Calculated properties

Within DFT (PBE), a (001)-oriented surface of Al4 Co3 (C2/m, No. 12) (4.5 Å film) is found to have a D(E) averaged from about 0.2 eV below to about 0.2 eV above EF of 1.040 states/eV per atom.

A freestanding sheet of Bi1 Sb1 Se1 Te2 (C2/m, No. 12) (2 layers) was studied in DFT (PBEsol), where its IP equals 4.9 eV.

Within r²SCAN+D4, a (110)-oriented surface of Ag2 La1 Mg1 (Fm3̄m, No. 225) (5.0 Å film) (remark: doubtful: it includes the strain energy of another functional's geometry) is found to have a surface energy σ of 0.9 J m-2.

A (010)-oriented surface of Se2 Ti9 (Pbam, No. 55) (23.0 Å film) was studied in SevenNet-0 (machine-learned potential), where its surface energy σ equals 1.2 J m-2.

Co2 Fe6 Ni3 Pt1 (Amm2, No. 38) was studied in DFT (PBEsol), where its lattice parameter along the a axis equals 3.521 Å, its length of lattice vector b equals 5.051 Å and its unit-cell parameter c equals 15.15 Å.

Within DFT (PBE), rock-salt TiN (Fm-3m) (remark: doubtful: it includes the strain energy of another functional's geometry) is found to have a heat of formation of -1.9 eV per atom. Measurements on TiN (Fm-3m) find a formation enthalpy of -338 kJ/mol (fcc).

Substitutional Sc on the vanadium site in a sheet of vanadium tetrafluoride (VF₄) (1 in 4) was studied in DFT (PBEsol) (remark: doubtful), where its theoretical largest energy gap near the Fermi level equals 0.415 eV.

A neutral Ga-site vacancy (5-fold site) in Al2 Ga2 Sr1 (Imm2, No. 44) (25-atom cell) was studied in DFT (PBEsol), where its average outward displacement of the defect's nearest neighbors equals -0.272 Å and its maximum atomic displacement in the host lattice equals 0.355 Å.

Within DFT (r2SCAN), GeSiO4 (P21/c) is found to have a theoretical energy band gap of 3.4 eV.

Within HSEsol, a (001)-oriented surface of alpha-cristobalite silica (5.2 Å film) is found to have a theoretical energy band gap of 5.1 eV. Measurements on bulk SiO2 (phase not stated) find a band gap of 9.0 eV (300 K).

A (110)-oriented surface of thortveitite-type magnesium pyrophosphate (15.0 Å film) was studied in HSE06@PBE, where its electron affinity (EA) equals 1.9 eV.

ordered Ta₀.₂₅Nb₀.₇₅P (C2, No. 5) was studied in mBJ (remark: doubtful), where its theoretical HOMO-LUMO energy gap ΔEHL equals 0.137 eV.